Simulation summary

compound, system, method, remark, result
reaction TiBr4* + SiCl3* → TiBr3* + SiBrCl3* on Si-terminated C49-TiSi2(021) (axes a < c < b), -, harmonic transition-state theory on optB88-vdW//rev-vdW-DF2, "the same calculation in rev-vdW-DF2 missed its lab check on barriers; the surface itself rearranges; the path may rise further; only an estimate, as no saddle converged; further bonds break past the saddle", "log10 k_b (s⁻¹ per site, unit coverages) at 300 °C 12.7"
"cleavage of bromine from surface-bound SiBrCl, with SiCl and Br both staying adsorbed, on tetragonal MoSi₂(112) terminated by silicon", -, harmonic transition-state theory on RPBE//rev-vdW-DF2, the surface itself rearranges, "log10 k_b (s⁻¹ per site, unit coverages) at 300 °C 7.0"
reaction CHC* → CH* + C* on Al-terminated θ-CuAl₂(001), -, harmonic transition-state theory on RPBE//rev-vdW-DF2, -, "log10 k_b (s⁻¹ per site, unit coverages) at 300 °C -0.7"
reaction C2* → 2 C* on Mo(110) precovered with 10.7 O per nm², 1.12 nm² surface supercell, harmonic transition-state theory on optB88-vdW//rev-vdW-DF2, "the same calculation in rev-vdW-DF2 missed its lab check on clean surfaces' barriers; the layer has a lower arrangement that the search missed; the layer rearranges into a higher form than its reference, and a lower one may exist", "log10 k_b (s⁻¹ per site, unit coverages) at 300 °C -6.0"
reaction AlCpI* → AlI* + (Cp)* on Al-terminated Al3Ta(110), -, harmonic transition-state theory on r²SCAN+rVV10//rev-vdW-DF2, the same calculation in rev-vdW-DF2 missed its lab check on barriers; the surface itself rearranges, "log10 k_b (s⁻¹ per site, unit coverages) at 300 °C 11.0"
"surface reaction Nb(CO)₂_ads → Nb(CO)_ads + CO_ads on NbSi₂(101̄2), Si termination", -, harmonic transition-state theory on r²SCAN+rVV10//rev-vdW-DF2, "the same calculation in rev-vdW-DF2 missed its lab check on barriers; the surface itself rearranges; the barrier may be too low, as DFT didn't follow the whole path", "log10 k_b (s⁻¹ per site, unit coverages) at 300 °C 6.5"
the reaction Rh(acac)3* → Rh(acac)2* + acac* on Al/Rh-terminated RhAl(110), acac: acetylacetonate, harmonic transition-state theory on RPBE//rev-vdW-DF2, DFT didn't follow the whole path, "log10 k_b (s⁻¹ per site, unit coverages) at 300 °C -1.2; log₁₀ of the surface reaction probability per collision from the gas phase at 300 °C -30.0"
splitting of SiH₃CH₃* into co-products CH₃* and SiH₃* on the (0001) face of ruthenium, -, harmonic transition-state theory on r²SCAN+rVV10//rev-vdW-DF2, "the same calculation in rev-vdW-DF2 missed its lab check on barriers; it probably has a faster way to split; only an estimate, as no saddle converged; a reactant or product has no intact minimum", "log10 k_b (s⁻¹ per site, unit coverages) at 300 °C 4.9"